First-principles data

Task: estimate the HSE06-D3//r²SCAN+rVV10 result for HBr on a-Si3N4 with 4.3 F and 4.3 NH per nm² (coverage 0.86 per nm², reacted: split into Br (unbound) and H (on N), 1 Br-H bond opened) (remark: not checked against measurements; one small patch, and a learned potential made the glass; the surface is metastable, as it has a lower form; other products may be lower).
Answer: reactive adsorption energy from the gas (negative if exothermic) -0.68 eV